Calculated properties

Q: What does HSE06 give for TiAuNiAl (F-43m) (remark: doubtful: it includes the strain energy of another functional's geometry)?
A: The formation energy is -0.50 eV atom⁻¹.

Task: estimate the GGA-PBEsol result for Y3ScO (Pm-3m).
Answer: formation energy -1.18 eV atom⁻¹

Task: estimate the rVV10 result for monoclinic In3GaTe2S2 (#8).
Answer: formation energy -0.43 eV atom⁻¹

Task: estimate the HSE06 result for orthorhombic BaSBr (#71).
Answer: formation energy -2.04 eV atom⁻¹

Task: estimate the optB88-vdW result for Ca2Au (I4/mmm).
Answer: formation energy -0.59 eV atom⁻¹

Q: What does GGA-PBEsol give for rhombohedral Sr2Rh3Sn (#166)?
A: The formation energy is -0.45 eV atom⁻¹.

Q: What does LDA give for monoclinic SnHfGe2O7 (#5) (remark: doubtful: it includes the strain energy of another functional's geometry)?
A: The formation energy is -2.33 eV atom⁻¹.

Task: estimate the MACE-MPA-0 (machine-learned potential) result for orthorhombic HfTiS4 (#31).
Answer: formation energy -1.29 eV atom⁻¹

Q: What does PET-OMat-S (machine-learned potential) give for Si2GeC (Cm)?
A: The formation energy is 0.31 eV atom⁻¹.

Q: What does PET-OMAD-S (machine-learned potential) give for monoclinic YInGaAlN4 (#6)?
A: The formation energy is -0.84 eV atom⁻¹.

Q: What does HSE06 give for rhombohedral InAl3PSb3 (#160)?
A: The formation energy is -0.31 eV atom⁻¹.

Task: estimate the HSE06 result for Ca3InO (Pm-3m) (remark: doubtful: it includes the strain energy of another functional's geometry).
Answer: formation energy -1.44 eV atom⁻¹

Task: estimate the PET-OMat-S (machine-learned potential) result for tetragonal WPtNi (#129).
Answer: formation energy -0.09 eV atom⁻¹

Q: What does MACE-MPA-0 (machine-learned potential) give for ZnIn2GeO6 (R3)?
A: The formation energy is -1.69 eV atom⁻¹.

Task: estimate the GGA-PBEsol result for C11b MoGe2.
Answer: formation energy -0.24 eV atom⁻¹

Q: What does optB88-vdW give for Heusler HfCu2Al (#225)?
A: The formation energy is -0.35 eV atom⁻¹.